Formula  Symmetry  Method  Volume [Å3/atom]
SnGe2C4Si  I-4, no. 82  r2SCAN  12.4